First-principles data

- Mg4Hf4Cu3AgIn4 [#215]: DFT (r2SCAN) computed band gap Eg 0.00 eV
- Ta2Mo3S10 [#8], 2D sheet, thickness of 2 layers: HSE06+D3(BJ) density of electronic states g(E) within roughly 0.2 eV on either side of the Fermi level 0.224 states/eV per atom
- L21 MnFe2Al, (1 1 0) surface plane, 4.0 Å slab: DFT (PBEsol) (remark: not the ground state) ⟨dNN⟩ 2.306 Å, height difference between the highest and lowest nuclei in the film 2.620 Å, minimum nearest-neighbour distance 2.229 Å
- Pt2Pd8Sn [#2], Sn_{Pt}^{0}, 33-atom supercell: HSE03 density of electronic states g(E) within roughly 0.4 eV on either side of the Fermi level 0.749 states/eV per atom
- RbKBi2O4 [#5], (1 0 0) surface plane, 16.3 Å slab: HISS+SOC (remark: doubtful: it includes the strain energy of another functional's geometry) surface energy γ 0.40 J/m^2
- NbIr [P4/mmm]: hybrid DFT (HSE06) density of electronic states g(E) within roughly 0.2 eV on either side of the Fermi level 0.652 states/eV per atom, mean Fermi speed 7.420 10⁵ m/s
- TiSnSe4 [P2/c], sheet, 1 layer: PBEsol+DMFT computed band gap Eg 0.50 eV
- Rb2KRhF6 [#225], (1 1 0) surface plane, 12.6 Å slab: hybrid DFT (HSE06) computed band gap Eg 4.34 eV